DFT results

B2 Nb3 O12 Rb3 (space group P31m) by r²SCAN -> maximum phonon frequency ω_max at the Gamma point (no NAC) 1289 1/cm, differential Raman cross-section per unit volume of the most intense peak between 120 and 400 cm⁻¹ 238.4 10⁻⁹ per cm and steradian, total Raman scattering efficiency in the 120–400 cm⁻¹ range (excluding LO modes) 1146.8 10⁻⁹ per cm and steradian, peak area of the strongest Raman mode in the 120–400 cm⁻¹ region normalized to the area of the entire spectrum 10 %
Ge1 Ir1 Li2 Mg1 (space group R3m) by GGA-PBE -> magnetic moment per atom 0.00 Bohr magnetons per atom
Ba3 Ge2 O4 Te3 (space group R3m) by r²SCAN -> calculated Kane energy parameter of the lowest vertical band-to-band transition 0.00 eV
Cs1 F6 Lu1 Rb2 (space group P21/c) by r²SCAN -> crystal density 4.65 g/cm3, formation energy with respect to competing phases 6 meV atom⁻¹, atomisation energy per atom 4.73 eV/atom
Ba1 Cd1 Se2 (space group P3m1) by r2SCAN+rVV10 -> average electron effective mass 0.20 m_e
Ge1 O4 Pt1 (space group P2/m) by r²SCAN -> crystal density 9.08 g/cm3, formation energy with respect to competing phases 41 meV atom⁻¹, atomisation energy per atom 4.67 eV/atom
chalcopyrite AgAlS2 (space group I-42d) by HSE -> calculated bandgap energy 3.16 eV; vs expt.: band gap 3.13 eV (chalcopyrite)
Sr6MgCd (space group P4/mmm), wavelength: 633, thickness: 10 by r2SCAN, from the optical spectrum -> free-carrier plasma frequency ωp 3.28 eV